According to HSE06, ScZrRh₂ (Fm-3m) has an electronic density of states near the Fermi level (within about 0.2 eV) of 0.672 states/eV per atom, an average electron speed at the Fermi level of 5.054 10⁵ m/s, a C11 of 138.8 GPa, a C12 of 180.4 GPa and a C44 of 55.20 GPa.

At the optB88-vdW level, Heusler TiCu₂Al (remark: without LO-TO splitting) shows a highest-frequency Γ mode without LO–TO splitting of 274 cm^-1.